MACE-MPA-0 (machine-learned potential) run on BaSrZr2O6 (space group P-6m2, hexagonal) (remark: doubtful: the cell and its end members may not have kept one structure) finished: BaZrO3–SrZrO3 mixing energy (P63/mmc endmembers as reference) = 4.639 meV atom⁻¹
DFT-r2SCAN run on YTlSe2 (space group P63/mmc, hexagonal), -1% biaxial strain in the (0001) plane finished: lattice constant a = 4.118 Å, c-axis lattice parameter = 15.67 Å, density = 6.514 g cm⁻³, average nearest-neighbor distance ⟨d_NN⟩ = 2.980 Å, minimum first-shell distance around Y = 2.868 Å, maximum distance from Y to its first-shell neighbors = 2.868 Å; vs observed: unstrained YTlSe2 (monoclinic): density 6.34 g/cm³ (X-ray)
DFT-r2SCAN run on NbRuZn (space group P63/mmc, hexagonal) finished: mean density of states in a window of roughly ±0.2 eV centred on E_F = 1.234 states/eV per atom, direction-averaged Drude plasma frequency = 3.889 eV, ab-plane unscreened plasma frequency = 3.542 eV, Drude ħω_p (c-axis component) = 4.504 eV, orientationally averaged ρλ figure of merit = 9.004 10⁻¹⁶ Ω m², ρλ figure of merit for basal-plane transport = 11.88 10⁻¹⁶ Ω m²
SCAN run on NiAuPb2 (space group P-3m1, trigonal), -3.6% biaxial strain in the (10-10) plane, other dimensions held finished: mean density of states in a window of roughly ±0.2 eV centred on E_F = 0.483 states/eV per atom, average Fermi velocity = 7.811 10⁵ m/s